Relaxed structures from a DFT study of an ordered monolayer of the alkyne C20H38 (R-C≡CH → RCC* + ½ H2, R = octadecyl) on bare RuAl(110)

They can include metastable forms, forms that only their symmetry keeps from distorting, and reference structures, such as a clean host or a free molecule. Many lattices were held, and may come from another functional. Learned potentials proposed many of the starting structures, and made any amorphous part.

A slab (12 Al, 40 C, 74 H and 12 Ru atoms), relaxed in rev-vdW-DF2 with the first 12 atoms held:
138
Lattice="-5.9535 4.2098 0 -2.9768 -4.2098 0 0 0 48" pbc="T T F"
Ru -2.977 -2.105 1
Al -7.442 0 1
Al -4.465 0 1
Al -1.488 0 1
Ru -5.954 2.105 1
Ru -2.977 2.105 1
Al -4.465 -2.105 3.105
Al -1.488 -2.105 3.105
Ru -5.954 0 3.105
Ru -2.977 0 3.105
Ru 0 0 3.105
Al -4.465 2.105 3.105
Ru -2.996 -2.128 5.205
Al -7.431 0.021 5.199
Al -4.455 -0.003 5.206
Al -1.512 -0.011 5.159
Ru -5.97 -2.081 5.263
Ru -5.927 2.1 5.26
Al -4.486 -2.192 7.288
Al -1.513 -2.078 7.264
Ru -3.052 -0.085 7.366
Ru -0.031 -0.008 7.371
Al -4.439 2.112 7.395
Ru -6.001 -0.018 7.57
C -4.367 0.723 8.789
C -7.485 -0.276 8.851
C -4.415 -0.623 8.995
C -5.696 3.749 9.383
H -5.052 -2.401 9.997
C -4.447 -1.501 10.219
H -6.96 2.299 10.17
H -3.418 -1.877 10.392
C -6.541 3.28 10.49
H -1.469 -0.265 10.574
H -5.976 -0.433 11.333
C -4.974 -0.865 11.513
H -4.315 -0.03 11.818
H -5.055 2.375 11.779
C -5.885 3.102 11.86
H -8.423 -0.152 12.2
H -2.743 1.473 12.272
H -7.385 1.685 12.465
C -5.035 -1.933 12.61
H -4.038 -2.409 12.701
H -1.799 -0.853 12.912
C -6.93 2.615 12.86
H -6.464 -0.961 13.926
C -5.48 -1.464 13.996
H -5.6 1.592 14.225
C -6.407 2.349 14.266
H -4.77 -0.705 14.38
H -3.269 0.812 14.564
H -5.949 3.268 14.678
H -7.991 0.972 14.759
C -2.588 1.578 14.983
H -1.595 1.09 15.052
C -7.512 1.868 15.202
H -2.353 -1.572 15.26
H -4.049 2.448 16.329
C -3.064 1.946 16.39
H -6.229 0.766 16.548
C -7.028 1.529 16.609
H -5.347 -1.525 16.835
H -3.844 -0.014 16.85
H -8.624 0.143 17.039
H -6.563 2.423 17.067
C -3.17 0.731 17.316
H -2.18 0.239 17.388
C -8.147 1.022 17.514
H -2.985 -2.417 17.591
C -3.677 1.055 18.722
H -4.664 1.553 18.654
H -6.874 -0.125 18.832
C -7.67 0.64 18.912
H -4.46 -0.916 19.136
H -2.998 1.788 19.198
H -6.287 3.452 19.318
H -7.2 1.519 19.394
C -3.793 -0.177 19.622
H -2.803 -0.669 19.699
C -8.79 0.116 19.807
H -3.63 -3.326 19.893
C -4.316 0.13 21.026
H -5.305 0.623 20.95
H -4.538 3.163 21.11
C -8.312 -0.283 21.2
H -5.097 -1.845 21.429
H -3.646 0.866 21.512
H -6.925 2.522 21.599
H -7.841 0.591 21.69
C -4.432 -1.107 21.917
H -3.442 -1.597 21.997
C -6.453 3.394 22.092
H -1.294 -0.05 22.185
H -5.95 -0.313 23.244
C -4.96 -0.804 23.32
H -5.177 2.222 23.389
C -5.972 2.987 23.483
H -2.763 1.43 23.719
H -4.293 -0.068 23.81
H -7.561 1.581 23.885
H -5.498 3.858 23.976
C -5.075 -2.043 24.209
H -4.084 -2.532 24.286
C -7.088 2.454 24.376
H -1.93 -0.991 24.467
H -6.593 -1.256 25.54
C -5.602 -1.744 25.613
H -5.819 1.282 25.681
C -6.611 2.05 25.771
H -3.406 0.49 26.007
H -4.936 -1.008 26.104
H -8.2 0.647 26.181
H -6.134 2.922 26.26
C -2.733 1.222 26.495
H -1.743 0.729 26.555
H -2.577 -1.917 26.734
C -7.733 1.527 26.664
C -3.239 1.507 27.909
H -4.227 2.006 27.857
H -6.488 0.37 28.006
C -7.275 1.146 28.071
H -4.057 -0.451 28.293
H -5.537 -1.982 28.404
H -5.889 3.962 28.487
H -6.799 2.021 28.554
H -2.371 -0.268 28.782
C -3.348 0.25 28.772
H -3.257 -2.802 28.994
C -8.412 0.643 28.959
C -3.792 0.535 30.205
H -4.775 1.034 30.227
H -7.177 -0.47 30.373
C -7.964 0.302 30.379
H -3.072 1.195 30.716
H -3.874 -0.391 30.796
H -7.554 1.19 30.887
H -8.799 -0.076 30.99

A slab (12 Al, 40 C, 74 H and 12 Ru atoms), relaxed in rev-vdW-DF2 with the first 12 atoms held:
138
Lattice="8.9303 0 0 0 4.2098 0 0 0 48" pbc="T T F"
Al 1.488 0 1
Al 4.465 0 1
Al 7.442 0 1
Ru 0 2.105 1
Ru 2.977 2.105 1
Ru 5.954 2.105 1
Ru 0 0 3.105
Ru 2.977 0 3.105
Ru 5.954 0 3.105
Al 1.488 2.105 3.105
Al 4.465 2.105 3.105
Al 7.442 2.105 3.105
Al 7.457 0.001 5.19
Ru 0.005 2.102 5.229
Ru 2.968 2.098 5.238
Ru 5.955 2.106 5.231
Al 1.485 4.2 5.214
Al 4.446 4.207 5.184
Al 7.428 2.091 7.243
Al 4.489 2.173 7.237
Al 1.476 2.123 7.297
Ru 2.986 0.044 7.458
Ru 8.904 4.198 7.491
Ru 5.959 0.013 7.559
C 4.537 0.549 8.765
C 7.364 3.93 8.856
C 3.424 0.996 9.313
C 8.504 3.877 9.52
H 2.512 2.719 10.096
C 2.984 1.793 10.478
C 0.055 3.627 10.892
H 2.17 1.263 11.006
H 0.177 2.534 11.031
H 4.806 2.847 10.999
H 1.069 4.04 11.01
C 4.086 2.158 11.481
H 7.651 0.952 11.672
H 4.655 1.25 11.759
C 8.067 4.189 11.996
H 7.199 3.517 12.134
H 2.89 3.694 12.419
C 3.457 2.793 12.722
H 0.756 0.847 13.12
H 2.7 2.091 13.128
C 8.838 0.157 13.306
H 5.115 3.954 13.504
H 0.367 3.404 13.602
C 4.41 3.175 13.851
H 7.458 1.606 14.139
H 5.03 2.301 14.134
C 8.012 0.704 14.47
H 2.983 0.307 14.765
H 7.244 4.172 14.762
C 3.638 3.678 15.073
H 0.689 1.823 15.388
H 2.954 2.875 15.417
C 8.874 1.057 15.685
H 5.155 0.756 15.925
H 0.531 0.168 15.989
C 4.506 4.129 16.245
H 5.189 3.307 16.54
H 7.443 2.424 16.561
C 8.072 1.568 16.881
H 7.368 0.781 17.211
H 2.979 1.154 17.152
C 3.68 0.352 17.457
H 0.693 2.811 17.744
H 3.046 3.715 17.787
C 0.01 1.998 18.064
H 5.142 1.7 18.309
H 0.662 1.156 18.368
C 4.522 0.842 18.634
H 5.235 0.048 18.931
H 7.446 3.286 18.955
C 8.123 2.466 19.269
H 2.968 2.04 19.545
H 7.465 1.641 19.604
C 3.687 1.253 19.846
H 0.687 3.784 20.122
H 3.073 0.392 20.178
C 0.042 2.942 20.448
H 5.133 2.624 20.689
H 0.732 2.132 20.754
C 4.525 1.759 21.019
H 5.25 0.976 21.317
H 7.434 4.176 21.342
C 8.138 3.378 21.653
H 2.966 2.946 21.935
H 7.507 2.53 21.984
C 3.689 2.163 22.233
H 0.669 0.521 22.507
H 3.081 1.297 22.563
C 0.043 3.876 22.833
H 0.75 3.082 23.141
H 5.129 3.54 23.08
C 4.525 2.671 23.408
H 7.418 0.877 23.729
H 5.253 1.89 23.706
C 8.13 0.086 24.037
H 2.959 3.851 24.322
H 7.508 3.439 24.364
C 3.684 3.068 24.621
H 0.656 1.441 24.893
H 3.076 2.2 24.946
C 0.03 0.586 25.219
H 5.117 0.236 25.479
H 0.738 4.003 25.529
C 4.512 3.576 25.802
H 7.411 1.804 26.116
H 5.239 2.796 26.104
C 8.118 1.007 26.423
H 7.491 0.154 26.747
H 2.936 0.54 26.701
C 3.66 3.97 27.008
H 0.657 2.348 27.277
H 3.051 3.1 27.325
C 0.023 1.5 27.605
H 0.722 0.699 27.913
H 5.079 1.141 27.884
C 4.471 0.271 28.199
H 7.42 2.736 28.504
H 5.195 3.702 28.512
C 8.118 1.931 28.811
H 7.481 1.086 29.137
H 2.88 1.442 29.066
C 3.6 0.668 29.391
H 0.67 3.256 29.656
H 2.992 4.008 29.703
C 0.028 2.419 29.992
H 0.718 1.613 30.306
H 5.018 2.057 30.299
C 4.402 1.187 30.583
H 7.423 3.675 30.9
H 5.084 0.412 30.972
C 8.116 2.866 31.186
H 3.745 1.499 31.411
H 7.509 2.034 31.578
H 8.745 3.241 32.009

A slab (12 Al, 40 C, 74 H and 12 Ru atoms), relaxed in rev-vdW-DF2 with the first 12 atoms held:
138
Lattice="8.9303 0 0 0 4.2098 0 0 0 48" pbc="T T F"
Al 1.488 0 1
Al 4.465 0 1
Al 7.442 0 1
Ru 0 2.105 1
Ru 2.977 2.105 1
Ru 5.954 2.105 1
Ru 0 0 3.105
Ru 2.977 0 3.105
Ru 5.954 0 3.105
Al 1.488 2.105 3.105
Al 4.465 2.105 3.105
Al 7.442 2.105 3.105
Ru 0.002 2.103 5.228
Ru 2.984 2.099 5.218
Ru 5.942 2.097 5.246
Al 1.505 4.208 5.191
Al 4.462 4.197 5.216
Al 7.422 4.205 5.184
Al 1.49 2.109 7.246
Al 7.465 2.174 7.244
Al 4.437 2.139 7.315
Ru 0.006 0.006 7.538
Ru 2.941 0.011 7.471
Ru 5.963 0.056 7.47
C 7.531 0.526 8.755
C 1.396 4.033 8.878
C 6.44 0.95 9.356
C 2.509 4.179 9.547
H 5.348 2.464 10.345
C 6.049 1.645 10.6
C 3.07 0.18 10.886
H 3.514 1.193 10.881
H 7.726 2.995 10.961
H 3.926 3.705 11.043
H 5.463 0.94 11.214
C 7.18 2.189 11.485
H 7.912 1.383 11.682
H 1.275 0.792 11.934
C 2.12 0.094 12.088
H 1.684 3.291 12.17
H 5.836 3.491 12.559
C 6.56 2.686 12.794
H 3.435 1.421 13.16
H 5.952 1.865 13.225
C 2.899 0.469 13.353
H 3.69 3.923 13.53
H 8.099 4.049 13.501
C 7.51 3.192 13.877
H 8.241 2.4 14.132
H 1.272 1.376 14.448
C 2.08 0.641 14.63
H 5.994 0.173 14.855
H 1.579 3.901 14.897
C 6.731 3.601 15.131
H 3.502 2.029 15.481
H 6.131 2.735 15.477
C 2.947 1.121 15.797
H 3.719 0.358 16.019
H 8.174 0.779 15.958
C 7.584 4.112 16.289
H 8.323 3.338 16.574
H 1.382 2.189 16.835
C 2.161 1.436 17.068
H 6.014 1.061 17.224
H 1.618 0.531 17.402
C 6.75 0.285 17.513
H 6.155 3.618 17.839
H 3.603 2.842 17.864
C 3.035 1.955 18.21
H 8.18 1.671 18.361
H 3.792 1.191 18.471
C 7.585 0.796 18.687
H 8.321 0.02 18.978
H 1.476 3.087 19.194
C 2.233 2.322 19.459
H 6.018 1.961 19.619
H 1.661 1.437 19.799
C 6.75 1.183 19.908
H 6.152 0.309 20.237
H 3.675 3.72 20.273
C 3.09 2.842 20.613
H 8.188 2.565 20.747
H 3.835 2.071 20.892
C 7.591 1.692 21.078
H 8.328 0.915 21.365
H 1.527 3.996 21.567
C 2.271 3.223 21.846
H 6.035 2.865 22.017
H 1.683 2.346 22.179
C 6.764 2.083 22.302
H 6.162 1.212 22.632
H 3.715 0.398 22.679
C 3.117 3.735 23.011
H 8.212 3.456 23.141
H 3.85 2.956 23.298
C 7.611 2.586 23.472
H 8.342 1.804 23.758
H 1.557 0.695 23.952
C 2.29 4.124 24.237
H 6.061 3.767 24.41
H 1.691 3.252 24.564
C 6.784 2.978 24.696
H 6.175 2.111 25.021
H 3.745 1.28 25.077
C 3.134 0.416 25.408
H 8.237 0.13 25.547
H 3.856 3.838 25.699
C 7.628 3.473 25.871
H 8.352 2.685 26.16
H 1.589 1.611 26.342
C 2.309 0.818 26.63
H 6.079 0.452 26.798
H 1.695 4.166 26.956
C 6.793 3.866 27.088
H 6.173 3.002 27.401
H 3.786 2.159 27.469
C 3.16 1.306 27.802
H 8.248 0.999 27.965
H 3.867 0.506 28.094
C 7.625 0.138 28.277
H 8.336 3.552 28.574
H 1.646 2.54 28.736
C 2.342 1.727 29.023
H 6.069 1.333 29.178
H 1.704 0.882 29.345
C 6.776 0.539 29.484
H 6.152 3.888 29.792
H 3.857 3.019 29.862
C 3.202 2.193 30.2
H 8.225 1.892 30.396
H 3.878 1.372 30.503
C 7.605 1.023 30.673
H 8.284 0.232 31.032
H 1.701 3.476 31.128
C 2.378 2.651 31.404
H 6.965 1.323 31.519
H 1.757 1.829 31.797
H 3.022 3.007 32.223

A slab (8 Al, 20 C, 37 H and 8 Ru atoms), relaxed in rev-vdW-DF2 with the first 8 atoms held:
73
Lattice="-2.9768 4.2098 0 -2.9768 -4.2098 0 0 0 48" pbc="T T F"
Ru -2.977 -2.105 1
Al -4.465 0 1
Al -1.488 0 1
Ru -2.977 2.105 1
Al -1.488 -2.105 3.105
Ru -2.977 0 3.105
Ru 0 0 3.105
Al -1.488 2.105 3.105
Ru -2.983 -2.124 5.232
Al -4.452 -0.001 5.156
Al -1.504 -0.008 5.239
Ru -2.973 2.114 5.219
Al -4.479 -2.045 7.332
Al -4.447 2.111 7.316
Ru -5.889 0.037 7.403
Ru -2.947 0.019 7.421
C -1.599 0.171 8.797
C -0.43 0.344 9.394
H -3.93 -0.384 10.294
H -2.305 -2.444 10.462
C -2.747 -3.446 10.647
C -4.605 -0.164 11.142
H -3.507 -3.309 11.44
H -5.042 -1.129 11.462
H -3.368 1.418 11.908
H -2.025 -0.709 12.05
C -3.819 0.478 12.283
C -2.717 -0.408 12.86
H -4.508 0.779 13.096
H -3.159 -1.348 13.244
H -1.504 1.223 13.596
H -3.096 3.325 13.76
C -1.934 0.277 13.979
C -0.817 -0.583 14.566
H -2.632 0.576 14.786
H -1.247 -1.526 14.957
H -2.586 -3.152 15.288
H -4.181 -1.048 15.469
C -3.017 -4.094 15.68
C -4.878 -0.743 16.273
H -0.738 0.42 16.483
H -2.334 2.526 16.666
H -3.666 0.896 16.993
H -2.288 -1.214 17.176
C -4.099 -0.045 17.386
C -2.985 -0.905 17.979
H -4.796 0.261 18.19
H -3.419 -1.844 18.374
H -1.769 0.733 18.695
H -3.373 2.832 18.89
C -2.205 -0.205 19.09
C -1.094 -1.066 19.691
H -2.903 0.106 19.891
H -1.531 -2.003 20.087
H -2.856 -3.637 20.408
H -4.459 -1.536 20.606
C -0.316 -0.366 20.803
C -2.184 2.984 21.405
H -1.017 -0.055 21.602
H -2.622 2.045 21.798
H -3.942 0.407 22.125
H -2.578 -1.703 22.344
C -4.387 -0.527 22.521
C -3.286 -1.39 23.135
H -5.091 -0.209 23.314
H -3.731 -2.326 23.526
H -2.072 0.238 23.867
H -3.677 2.319 24.107
C -2.519 -0.695 24.26
C -1.428 -1.571 24.871
H -3.23 -0.38 25.046
H -1.859 -2.483 25.317
H -0.875 -1.041 25.662

A slab (8 Al, 20 C, 37 H and 8 Ru atoms), relaxed in rev-vdW-DF2 with the first 8 atoms held:
73
Lattice="-2.9768 4.2098 0 -2.9768 -4.2098 0 0 0 48" pbc="T T F"
Ru -2.977 -2.105 1
Al -4.465 0 1
Al -1.488 0 1
Ru -2.977 2.105 1
Al -1.488 -2.105 3.105
Ru -2.977 0 3.105
Ru 0 0 3.105
Al -1.488 2.105 3.105
Al -1.487 -0.018 5.15
Ru -2.996 -2.108 5.234
Al -4.467 0.004 5.223
Ru -2.956 2.099 5.233
Al -1.489 -2.091 7.266
Ru -2.935 0.032 7.379
Ru -0.042 0.026 7.38
Al -1.485 2.046 7.418
C -4.458 -0.708 8.671
C -4.474 0.646 8.856
H -1.718 -1.697 9.937
C -4.475 1.449 10.143
H -3.442 1.418 10.543
H -3.477 -3.436 10.713
H -4.939 -1.196 11.033
C -2.482 -3.309 11.184
C -5.002 -0.414 11.813
H -2.604 -2.544 11.973
H -3.971 -0.292 12.198
H -0.998 -0.977 12.576
H -2.483 1.218 12.774
C -2.934 3.327 12.948
C -2.49 2 13.558
H -2.968 4.104 13.737
H -4.416 -2.124 13.897
H -4.418 1.496 14.405
H -3.006 -0.577 14.5
C -3.359 1.544 14.728
C -2.942 0.189 15.297
H -3.324 2.307 15.53
H -1.875 0.223 15.59
H -3.518 -2.38 16.229
H -4.853 -0.251 16.215
C -3.781 -0.251 16.496
C -3.397 -1.628 17.033
H -2.32 -1.638 17.29
H -3.685 0.5 17.305
H -1.036 0.024 17.967
H -2.314 2.192 18.005
C -4.212 -2.051 18.254
C -0.876 0.767 18.772
H -2.77 -3.483 19.003
H -4.069 -1.31 19.065
H -1.503 -1.78 19.72
H -2.755 0.407 19.783
C -1.672 0.357 20.009
C -1.324 -1.039 20.523
H -3.216 3.118 20.74
H -1.502 1.096 20.816
H -4.918 0.631 21.49
H -3.194 -1.387 21.554
C -2.109 -1.44 21.77
C -4.734 1.377 22.288
H -3.648 1.328 22.498
H -1.929 -0.697 22.571
H -3.617 -3.195 23.338
H -2.345 3.052 23.273
C -2.53 -3.232 23.545
C -5.134 -0.409 24.066
H -2.349 -2.484 24.34
H -4.046 -0.443 24.26
H -1.03 -0.752 25.17
C -2.917 3.413 25.333
H -2.668 2.391 25.662
H -5.657 -0.109 26.161

A slab (8 Al, 20 C, 37 H and 8 Ru atoms), relaxed in rev-vdW-DF2 with the first 8 atoms held:
73
Lattice="5.9535 0 0 0 4.2098 0 0 0 48" pbc="T T F"
Al 1.488 0 1
Al 4.465 0 1
Ru 0 2.105 1
Ru 2.977 2.105 1
Ru 0 0 3.105
Ru 2.977 0 3.105
Al 1.488 2.105 3.105
Al 4.465 2.105 3.105
Ru 2.981 2.104 5.214
Ru 5.952 2.085 5.247
Al 1.492 4.203 5.221
Al 4.461 4.194 5.165
Al 1.519 2.196 7.278
Al 4.434 2.172 7.345
Ru 2.947 0.06 7.428
Ru 5.89 0.058 7.417
C 1.598 0.467 8.754
C 0.408 0.796 9.273
H 4.899 1.975 10.249
C 5.757 1.328 10.519
H 1.261 2.888 10.818
H 5.303 0.476 11.066
H 2.47 0.738 11.321
C 0.781 2.096 11.421
C 1.858 1.244 12.093
H 0.19 2.606 12.205
H 3.292 2.834 12.409
H 1.373 0.445 12.682
C 2.765 2.068 13.01
H 4.44 0.697 13.087
H 2.134 2.629 13.728
C 3.784 1.242 13.794
H 5.151 2.876 14.174
H 3.254 0.462 14.372
C 4.648 2.073 14.743
H 0.397 0.739 14.767
C 5.699 1.258 15.498
H 3.992 2.587 15.473
H 1.123 2.887 15.857
H 5.197 0.46 16.076
C 0.616 2.094 16.438
H 2.313 0.753 16.475
C 1.662 1.28 17.2
H 5.918 2.619 17.165
H 3.04 2.909 17.558
H 1.154 0.488 17.782
C 2.532 2.117 18.139
H 4.224 0.77 18.178
C 3.577 1.303 18.903
H 1.881 2.645 18.863
H 4.961 2.93 19.249
H 3.067 0.516 19.489
C 4.453 2.142 19.835
H 0.191 0.794 19.871
C 5.498 1.326 20.596
H 3.806 2.673 20.561
H 0.952 2.934 20.943
H 4.988 0.539 21.181
C 0.421 2.162 21.531
H 2.077 0.775 21.602
H 5.728 2.713 22.24
C 1.441 1.335 22.316
H 2.852 2.942 22.653
H 0.908 0.57 22.911
H 3.998 0.784 23.24
C 2.337 2.16 23.241
C 3.375 1.318 23.983
H 1.706 2.697 23.977
H 4.84 2.894 24.377
H 2.856 0.533 24.561
C 4.281 2.115 24.921
H 5.017 1.46 25.416
H 3.697 2.618 25.71

A slab (20 Al, 40 C, 74 H and 20 Ru atoms), relaxed in rev-vdW-DF2 with the first 20 atoms held:
154
Lattice="-8.9303 8.4196 0 -2.9768 -4.2098 0 0 0 48" pbc="T T F"
Ru -2.977 -2.105 1
Al -4.465 0 1
Al -1.488 0 1
Ru -8.93 2.105 1
Ru -5.954 2.105 1
Ru -2.977 2.105 1
Al -10.419 4.21 1
Al -7.442 4.21 1
Al -4.465 4.21 1
Ru -8.93 6.315 1
Al -4.465 -2.105 3.105
Al -1.488 -2.105 3.105
Ru -5.954 0 3.105
Ru -2.977 0 3.105
Ru 0 0 3.105
Al -7.442 2.105 3.105
Al -4.465 2.105 3.105
Ru -8.93 4.21 3.105
Ru -5.954 4.21 3.105
Al -7.442 6.315 3.105
Ru -2.987 -2.091 5.21
Al -4.508 -0.008 5.2
Al -1.467 -0.009 5.225
Ru -8.918 2.114 5.227
Ru -5.965 2.117 5.207
Ru -2.984 2.063 5.226
Al -10.414 4.218 5.166
Al -7.428 4.219 5.243
Al -4.456 4.196 5.166
Ru -8.913 6.313 5.252
Al -1.503 -2.095 7.296
Al -4.465 -1.999 7.311
Ru -6.066 -0.011 7.298
Al -7.435 2.135 7.329
Al -4.539 2.06 7.331
Al -7.384 6.42 7.34
Ru -3.013 -4.156 7.433
Ru -2.99 0.02 7.39
Ru -5.933 4.244 7.434
Ru -8.958 4.279 7.441
C -1.393 0.315 8.788
C -7.282 4.587 8.776
C -2.606 0.403 9.344
C -8.458 4.82 9.36
H -3.211 2.89 9.829
H -8.525 7.354 10.235
H -4.427 0.623 10.388
C -3.356 0.835 10.539
H -10.166 5.356 10.482
C -9.074 5.294 10.621
C -3.166 2.343 10.798
H -7.008 0.755 11.114
C -8.538 6.662 11.098
H -5.13 -1.688 11.202
H -5.23 2.768 11.241
H -3.033 0.264 11.431
H -8.906 4.527 11.406
H -7.489 6.557 11.435
H -3.252 -3.307 11.621
C -4.241 2.902 11.722
H -1.547 -1.246 11.873
C -7.012 0.167 12.054
C -9.423 7.252 12.2
C -3.167 -3.916 12.543
H -6.013 0.305 12.513
H -7.809 2.809 12.532
H -6.097 4.84 12.515
H -4.271 2.313 12.661
H -11.047 4.602 12.879
H -3.846 -1.274 13.039
C -8.08 0.712 12.998
H -9.35 6.635 13.117
H -2.173 0.759 13.285
C -7.834 2.156 13.427
C -1.122 0.864 13.616
H -6.827 2.234 13.882
H -5.153 4.281 13.902
C -3.833 -1.88 13.966
H -9.883 2.618 13.956
H -8.572 4.776 14.029
H -2.812 -1.776 14.382
H -4.573 0.775 14.424
C -8.877 2.669 14.418
H -5.868 -1.394 14.523
H -1.043 0.252 14.536
C -8.613 4.093 14.901
C -4.852 -1.306 14.954
C -4.593 0.151 15.339
H -8.913 1.988 15.292
H -7.608 4.144 15.364
H -10.664 4.532 15.433
H -9.373 6.699 15.489
H -3.583 0.241 15.787
H -5.375 2.806 15.825
H -4.862 -1.928 15.871
H -6.642 0.624 15.859
C -9.659 4.596 15.894
C -5.634 0.709 16.311
C -9.414 6.027 16.368
C -5.386 2.16 16.726
H -9.689 3.917 16.77
H -8.415 6.094 16.842
H -2.545 -1.969 16.872
H -1.283 0.215 16.897
H -5.66 0.074 17.219
H -4.376 2.248 17.172
C -1.546 -1.884 17.342
H -7.438 2.588 17.274
H -6.212 4.793 17.256
C -6.427 2.686 17.717
C -1.319 -0.44 17.79
C -6.204 4.135 18.149
H -10.507 5.874 18.231
H -5.111 -2.034 18.293
H -0.323 -0.352 18.265
H -3.385 -0.008 18.275
H -6.432 2.037 18.615
H -5.191 4.238 18.587
H -10.021 2.533 18.72
H -8.258 4.529 18.711
C -2.388 0.079 18.751
C -2.155 1.523 19.188
C -7.247 4.63 19.152
H -4.127 -2.599 19.644
H -2.426 -0.576 19.644
C -7.032 6.074 19.604
H -5.907 -0.07 19.708
H -4.21 1.958 19.707
H -8.998 1.965 20.044
H -7.244 3.967 20.04
C -3.207 2.044 20.168
H -10.809 4.451 20.186
H -9.086 6.452 20.17
C -5.946 -0.721 20.604
C -8.077 6.553 20.614
H -4.949 -0.638 21.079
H -3.229 1.39 21.062
H -6.712 1.923 21.117
C -10.844 3.786 21.073
H -5.027 3.941 21.085
H -1.006 -0.019 21.544
H -8.066 5.881 21.495
H -2.743 -2.008 21.599
C -7.011 -0.19 21.565
H -9.851 3.877 21.555
C -2.994 -4.132 22.031
C -6.758 1.255 21.994
C -2.777 -2.685 22.47
H -5.798 1.35 22.526
H -4.077 3.369 22.457
H -7.551 1.631 22.66
H -8.982 7.841 22.92
H -1.822 -2.573 23.008
H -3.582 -2.332 23.135

A slab (20 Al and 20 Ru atoms), relaxed in rev-vdW-DF2 with the first 20 atoms held:
40
Lattice="-8.9303 8.4196 0 -2.9768 -4.2098 0 0 0 48" pbc="T T F"
Ru -2.977 -2.105 1
Al -4.465 0 1
Al -1.488 0 1
Ru -8.93 2.105 1
Ru -5.954 2.105 1
Ru -2.977 2.105 1
Al -10.419 4.21 1
Al -7.442 4.21 1
Al -4.465 4.21 1
Ru -8.93 6.315 1
Al -4.465 -2.105 3.105
Al -1.488 -2.105 3.105
Ru -5.953 0 3.105
Ru -2.977 0 3.105
Ru 0 0 3.105
Al -7.442 2.105 3.105
Al -4.465 2.105 3.105
Ru -8.93 4.21 3.105
Ru -5.953 4.21 3.105
Al -7.442 6.315 3.105
Ru -2.977 -2.105 5.208
Al -4.465 -0.001 5.203
Al -1.488 -0.001 5.205
Ru -8.93 2.105 5.208
Ru -5.954 2.104 5.209
Ru -2.977 2.105 5.208
Al -10.419 4.209 5.204
Al -7.442 4.209 5.204
Al -4.466 4.209 5.204
Ru -8.931 6.314 5.208
Ru -2.976 -4.209 7.313
Al -4.466 -2.106 7.339
Al -1.488 -2.102 7.34
Ru -5.953 0.001 7.312
Ru -2.979 0 7.313
Al -7.443 2.105 7.34
Al -4.465 2.107 7.34
Ru -8.931 4.211 7.313
Ru -5.954 4.21 7.313
Al -7.441 6.315 7.339
